First-principles data

r2SCAN molecular dynamics run on SiO2 α-quartz (0001) with 9.7 Q2 (geminal) silanols per nm², one impact of a neutral 50 eV Ar atom, incident along the normal, aimed at a point 0.1 Å from the highest Si atom, on a line that passes 1.36 Å from O at the top and 1.42 Å from O 0.2 Å below the top, slab at 0 K (remark: not checked against measurements; the total energy wasn't well conserved; one trajectory, not a mean) finished: outgoing kinetic energy of the scattered argon projectile = 1.56 eV, retained energy fraction of reflected Ar = 3.1 %